Within PBEsol, orthorhombic Au$_{5}$CaSi$_{2}$ (Immm) (-1% uniaxial strain along [010]) is found to have a density of states within about 0.2 eV of the Fermi energy of 0.319 states/eV per atom, a strain energy per atom of 0.887 meV per atom and a uniaxial stress σ (positive in tension) of -1.542 GPa.
Within PBEsol, hexagonal MoTiN$_{2}$ (P6$_{3}$/mmc) is found to have an elastic tensor component C$_{33}$ of 746.7 GPa, an elastic tensor component C$_{44}$ of 236.9 GPa, a ν$_{H}$ of 0.238, a polycrystalline P-wave velocity of 9.109 km/s, an isotropic aggregate V$_{S}$ of 5.341 km/s and a Debye temperature from elastic constants of 828.3 K.